Compound, Space group, System, Functional, Result
V4SeTe7, P3m1, on the lattice of Mo4SeTe7, r2SCAN+rVV10, average nearest-neighbor distance 2.662 Å; mean distance between the vanadium site and the 6 closest atoms 2.671 Å
Fe2Cu4SeS3, Cm, constrained to the Fe2Pd4SeS3 lattice, r2SCAN, average nearest-neighbor distance 2.277 Å; mean distance between the copper site and the 10 closest atoms 2.715 Å
SrNa2SiTe4, I222, constrained to the SrAg2SiTe4 lattice, r2SCAN, average nearest-neighbor distance 2.714 Å; mean distance between the sodium site and the 5 closest atoms 3.114 Å
Cu3AsS4, P-43m, "+2% biaxial strain in the (111) plane, other dimensions held", r2SCAN, average nearest-neighbor distance 2.295 Å; distance from sulfur to the closest atom in its first coordination shell 2.292 Å; longest S–neighbour distance in the first coordination sphere 2.336 Å
barium nickel oxide (Ba3Ni2O6), I4/mmm, "-2.4% biaxial strain in (100), no Poisson relaxation", r2SCAN, average nearest-neighbor distance 2.120 Å; distance from barium to the closest atom in its first coordination shell 2.629 Å; longest Ba–neighbour distance in the first coordination sphere 2.791 Å
Hf-Rh-Pd-Al compound Hf3Rh2PdAl3, P-62m, "-3% biaxial strain in (0001), no Poisson relaxation", r2SCAN, average nearest-neighbor distance 2.587 Å; distance from palladium to the closest atom in its first coordination shell 2.483 Å; longest Pd–neighbour distance in the first coordination sphere 2.483 Å
Ga4Al3P3Sb4, R3m, "+1.6% biaxial strain in (0001), no Poisson relaxation", r2SCAN, average nearest-neighbor distance 2.496 Å; distance from antimony to the closest atom in its first coordination shell 2.614 Å; longest Sb–neighbour distance in the first coordination sphere 2.688 Å
Zr-Ti-Al-V compound Zr4Ti3Al5V4, I4mm, constrained to the Zr4Ti3Mn5V4 lattice, PBEsol, average nearest-neighbor distance 2.592 Å; mean radius of the first coordination shell around the aluminum site 2.781 Å
MgZn4O5, Immm, "+2% biaxial strain in the (001) plane, other dimensions held", r2SCAN, average nearest-neighbor distance 2.148 Å; distance from zinc to the closest atom in its first coordination shell 2.152 Å; longest Zn–neighbour distance in the first coordination sphere 2.173 Å
Ni-Ag-Al compound Ni6AgAl2, Fmmm, constrained to the Pd6AgAl2 lattice, PBEsol, average nearest-neighbor distance 2.557 Å; mean radius of the first coordination shell around the nickel site 2.781 Å
chromium oxide (Cr2O3), Immm, moments aligned ↑↑↓, PBEsol, average nearest-neighbor distance 1.968 Å